Within GGA-PBEsol, the ordered Ge₀.₅Si₀.₅O₂(001) surface [P2₁, monoclinic] (14.1 Å thick layer) is found to have an electron affinity (EA) of 5.23 eV.
An atomically thin sheet of Bi₂O₂ClBr [P2₁/m, monoclinic] (thickness of 2 layers) was studied in HSE06@PBE, where its electron affinity (EA) equals 4.59 eV.
Within GGA-PBE, the monoclinic hafnium oxide(010) surface [P2₁/c, monoclinic] (7.8 Å thick layer) is found to have an electron affinity (EA) of 1.89 eV. Experimentally, HfO2 (phase not stated) has an electron affinity of 2.5 eV.
Within PBE+D3, the MgCdZn₂O₄(010) surface [Amm2, orthorhombic] (7.9 Å thick layer) is found to have an electron affinity (EA) of 5.51 eV.